Simulation summary

1. orthorhombic La2Cu2Si (Cmmm): r2SCAN first-neighbor distance r(Cu–Cu) 2.50 Å, minimum Cu–Si interatomic distance 2.63 Å, minimum La–Cu interatomic distance 3.08 Å
2. orthorhombic C8H7ClO (P212121): r²SCAN+rVV10 minimum C–H interatomic distance 1.08 Å, minimum C–O interatomic distance 1.23 Å, first-neighbor distance r(C–C) 1.38 Å, minimum C–Cl interatomic distance 1.73 Å
3. hexagonal Pd3Au3Al2 (P-62m): r2SCAN minimum Pd–Al interatomic distance 2.60 Å, minimum Au–Al interatomic distance 2.70 Å
4. C13H10N2O8 (P-1): r²SCAN+rVV10 minimum H–N interatomic distance 1.02 Å, minimum H–O interatomic distance 1.02 Å, minimum C–H interatomic distance 1.07 Å, minimum C–O interatomic distance 1.22 Å, first-neighbor distance r(C–C) 1.36 Å
5. orthorhombic Sc4NiGe3 (Pmm2): r2SCAN minimum Ni–Ge interatomic distance 2.48 Å, first-neighbor distance r(Ge–Ge) 2.58 Å, minimum Sc–Ni interatomic distance 2.71 Å, minimum Sc–Ge interatomic distance 2.77 Å
6. monoclinic SrBeNpN3 (P21/m): r2SCAN minimum Be–N interatomic distance 1.66 Å, minimum Np–N interatomic distance 2.09 Å, minimum Sr–N interatomic distance 2.65 Å
7. monoclinic Y2RhGeSi (C2/m): r2SCAN minimum Rh–Si interatomic distance 2.41 Å, minimum Rh–Ge interatomic distance 2.69 Å, minimum Y–Ge interatomic distance 2.89 Å, minimum Y–Si interatomic distance 2.93 Å
8. LiTaOsGe (F-43m): r2SCAN minimum Li–Ge interatomic distance 2.65 Å, minimum Li–Ta interatomic distance 2.65 Å, minimum Ta–Os interatomic distance 2.65 Å
9. tetragonal La7Bi3N2 (I4/mmm): r²SCAN+rVV10 minimum La–N interatomic distance 2.41 Å, minimum La–Bi interatomic distance 3.42 Å
10. Sc6Zn2In (Immm): r2SCAN first-neighbor distance r(Zn–Zn) 2.41 Å, minimum Sc–Zn interatomic distance 2.65 Å, minimum Sc–In interatomic distance 3.00 Å
11. Ba4Ga4Al (P42/n): r2SCAN minimum Ga–Al interatomic distance 2.62 Å, minimum Ba–Al interatomic distance 3.33 Å
12. hexagonal ZrSe2 (P63/mmc): r²SCAN+rVV10 minimum Zr–Se interatomic distance 2.68 Å
13. orthorhombic Ra2YMoO6 (Immm): r²SCAN+U minimum Mo–O interatomic distance 1.97 Å, minimum Y–O interatomic distance 2.25 Å, minimum Ra–O interatomic distance 2.98 Å
14. AgVSe2 (Pbcm): r2SCAN minimum Ag–Se interatomic distance 2.49 Å, minimum V–Se interatomic distance 2.52 Å
15. CsPtUTe3 (Cmcm): r²SCAN+rVV10 minimum Pt–Te interatomic distance 2.64 Å, minimum U–Te interatomic distance 3.00 Å, minimum Cs–Te interatomic distance 3.75 Å
16. VO2Te (C2/m): r²SCAN+U minimum V–O interatomic distance 2.07 Å, minimum O–Te interatomic distance 2.20 Å